Calculations on CaLa3Mg5 (space group P-6m2) with r²SCAN yield a formation enthalpy of -0.1 eV atom⁻¹.

Calculations on Mn₃SiO₈ (space group P2/m) with r2SCAN+U yield a formation enthalpy of -2.1 eV atom⁻¹.

With r2SCAN+rVV10, we obtain for Sc₂Sn₃N₄ (space group R-3m) a formation enthalpy of -0.9 eV atom⁻¹.

Calculations on MgZn2Be2Te5 (space group P-4m2) with r2SCAN+rVV10 yield a formation enthalpy of -0.6 eV atom⁻¹.

With r²SCAN, we obtain for CuIrO₃ (space group P2/m) a formation enthalpy of -0.8 eV atom⁻¹.

Calculations on Al2TiS4 (space group C2) with r2SCAN+rVV10 yield a formation enthalpy of -1.3 eV atom⁻¹.

Calculations on CuNi₂PtO₅ (space group P-1) with r2SCAN+U yield a formation enthalpy of -0.9 eV atom⁻¹.

With r2SCAN+rVV10, we obtain for SnMoO₅ (space group C2/m) a formation enthalpy of -1.9 eV atom⁻¹.

With r2SCAN+U, we obtain for CuMgFeO₃ (space group P2₁/c) a formation enthalpy of -1.9 eV atom⁻¹.

Calculations on Hf₇Si (space group Pca2₁) with r²SCAN yield a formation enthalpy of -0.2 eV atom⁻¹.

Calculations on YCu₄Au (space group F-43m) with r²SCAN yield a formation enthalpy of -0.3 eV atom⁻¹.

Calculations on Ag₃ScO₃ (space group P-1) with r²SCAN yield a formation enthalpy of -1.5 eV atom⁻¹.

With r²SCAN, we obtain for PdHf₂O₅ (space group P2₁2₁2₁) a formation enthalpy of -2.8 eV atom⁻¹.

Calculations on Sn2Sb2O5 (space group P21/c) with r2SCAN+rVV10 yield a formation enthalpy of -1.5 eV atom⁻¹.

With r2SCAN+U, we obtain for Cu2Co3O4 (space group Pca21) a formation enthalpy of -1.0 eV atom⁻¹.

With r²SCAN, we obtain for YNiB (space group P2₁3) (no spin) a formation enthalpy of -0.5 eV atom⁻¹.

Calculations on ScTaB4 (space group Immm) with r²SCAN yield a formation enthalpy of -0.9 eV atom⁻¹.

Calculations on As₂Te₃ (space group R-3c) with r2SCAN+D4 yield a formation enthalpy of 0.1 eV atom⁻¹. In the lab, As2Te3 (C2/m) shows a formation enthalpy of -37.656 kJ/mol (298.15 K).

With r²SCAN, we obtain for Ti₂Si (space group P6₃/mmc) a formation enthalpy of -0.7 eV atom⁻¹.

Calculations on W₅Be₄B₂ (space group I4/mmm) with r²SCAN yield a formation enthalpy of 0.1 eV atom⁻¹.

With r²SCAN, we obtain for Ba₃Y₂P₄ (space group C2/c) a formation enthalpy of -1.4 eV atom⁻¹.

With r2SCAN+rVV10, we obtain for Sc2Ag3Sb3 (space group Amm2) a formation enthalpy of -0.5 eV atom⁻¹.

Calculations on BaHgSnTe₄ (space group Fdd2) with r2SCAN+rVV10 yield a formation enthalpy of -0.7 eV atom⁻¹.

With r²SCAN, we obtain for Li₅(B₂H₇)₂(BH₄)₃ (space group Cmmm) a formation enthalpy of -0.3 eV atom⁻¹.